crystal & symmetry & case & functional & remark & result \\
\hline
amorphous oxide with a metal composition of In:Ga:Zn = 1:1:2 & - & hydroxyl's O at interstitial H (charge +1) & r²SCAN & such values missed their lab check; a learned potential made the glass; some sites include a lasting rearrangement of the glass & mean absolute ¹⁷O NQCC (C_Q) of 23 oxygen sites 5.66 MHz; lowest absolute value of C_Q(¹⁷O) across 23 sites 2.66 MHz; maximum magnitude of the ¹⁷O quadrupolar coupling constant C_Q over 23 sites 7.65 MHz; ¹⁷O C_Q magnitude std. dev. (1σ, 23 sites) 1.22 MHz; absolute value of C_Q(¹⁷O), averaged over the 4 sites with 1 Ga + 1 Zn coordination 6.08 MHz; absolute value of C_Q(¹⁷O), averaged over the 5 sites with 2 In + 1 Zn coordination 5.28 MHz \\
bilayer of α-In2Se3-type Ga2Se3 (fourfold side down) on α-In2Se3-type Ga2Se3 (fourfold side up) in AcBbA AbBcA stacking & - & site letters run upward through the stack, cations lowercase and anions uppercase & rev-vdW-DF2 & not checked against measurements; sensitive to the choice of valence shells & E_rel w.r.t. AcBbA BcCaB stacking 72.73 meV per unit cell; interlayer spacing d (between the facing atomic planes) 3.895 Å \\
cyclo[CH(SiCl3)CHCHCHCH] adsorbate on C54-structured TiSi2(111) with Si termination & - & - & detailed balance with unit sticking on rev-vdW-DF2 & this method missed its lab check on binding energies & log10(k_d/s⁻¹) for desorption at 200 °C 11.2; log10(k_d/s⁻¹) for desorption at 300 °C 12.5; log10(k_d/s⁻¹) for desorption at 400 °C 13.4 \\
dehydrated amorphous SiO2 surface exposing strained silicon atoms and bearing 1.4 free OH groups per square nanometer & - & N atom (bonded to 2 C, and to Si of the surface) of intact adsorbed pyridine, surface coverage 0.69 nm⁻² & r2SCAN ΔSCF on r2SCAN+rVV10 geometries & not checked against measurements; one small patch, and a learned potential made the glass; the surface is metastable, as it has a lower form & core-level N 1s binding-energy shift (relative to N bonded to 2 C in gaseous pyridine) 2.43 eV; initial-state part of the N 1s shift (relative to N bonded to 2 C in gaseous pyridine) 3.37 eV; final-state (screening) part of the N 1s shift (relative to N bonded to 2 C in gaseous pyridine) -0.94 eV \\
monoclinic HfO2 & P21/c & C on O's site next to F on O's site, charge 0, spin 1/2, on the O site with 4 Hf at a mean 2.20 Å and the O site with 3 Hf at a mean 2.08 Å, about C1 symmetry, nucleus: F with 3 Hf at 2.10 to 2.34 Å, part of the defect, 2.63 Å from the atom with the most spin & DD-PBE0 on HSE06 geometries & this charge is never the stable one & a_iso(¹⁹F) -7.54 MHz; ¹⁹F axial hyperfine parameter (A∥ − a_iso)/2 5.09 MHz; net spin within the atom's Voronoi cell 0.001 electrons \\
CuAuSn & I4/mmm & r2SCAN structure & r2SCAN with spin–orbit coupling & - & ρ₀λ product along a (constant mean free path approximation) 9.55 ×10⁻¹⁶ Ω m²; ρλ along the c axis at constant λ 16.6 ×10⁻¹⁶ Ω m²; ρ·λ (constant-MFP model, with ρ taken as 3/Tr σ) 11.1 ×10⁻¹⁶ Ω m² \\
gaseous InCl3(OH2)⁻ & - & doublet, in loosely held pieces, anion of: aquatrichloroindium & ωB97X-D3(BJ) & - & vibrational zero-point energy 0.737 eV; smallest harmonic wavenumber 24 1/cm; harmonic wavenumber of the highest-frequency mode 3832 1/cm \\
PhSH adsorbed on bare Cu(111) & - & molecular adsorbate, areal density 1.14 nm⁻² & r2SCAN+rVV10 & this method missed its lab check & binding energy to the surface (negative if bound) -1.17 eV \\
an extra Mo atom in amorphous Nb2O5 & - & charge 0, mean over cells & r²SCAN & a learned potential made the glass & Q_Bader(Mo) at the initial minimum of the migration path 1.52 e; total magnetization at the starting point of the migration path 0 μB; nearest-neighbour distance of Mo in the initial state of migration 2.03 Å; E_strain of the glass (initial state of migration) 3.29 eV \\
AlN(10-10) with all Al on-top sites singly occupied by NH2 and all N on-top sites by H & - & band of the umbrella of CH3 bonded to N (mixed with the antisymmetric deformation of CH3 bonded to N; 6 modes per cell) at the reacting site after the step N-H* + Hf(NMe2)4 → N-Hf(NMe2)3* + HNMe2, 0.9 nm² per periodic cell & r2SCAN+rVV10 & not checked against measurements; noisy force constants; the product may have lower forms & infrared intensity I_⊥ (per cell, field perpendicular to the surface plane) 0.9 km/mol \\
amorphous oxide with a metal composition of In:Ga:Zn = 4:2:3 & - & O atom (bonded to 2 In and 2 Zn; 3.86 Å from the defect) at interstitial H (charge -1; as H on metal; nearest metals In at 1.8 Å, Zn at 1.8 Å, Ga at 2.8 Å, In at 2.9 Å and Zn at 3.0 Å) & HSE06 on r2SCAN geometries & such values missed their lab check; a learned potential made the glass; usually not the lowest form at this charge & NQCC C_Q for ¹⁷O -1.78 MHz \\
CuAl2 & I4/mcm & bound P–vacancy pair, with the vacancy on the Cu site,, P coordination: 2 Cu + 8 Al & RPBE on rescaled r2SCAN geometries & not checked against measurements & interstitial P–vacancy binding energy without zero-point correction (positive = attractive) 1.08 eV; trapping energy of interstitial phosphorus at the vacancy (positive if trapping is favourable, including r2SCAN zero-point energy) 1.10 eV \\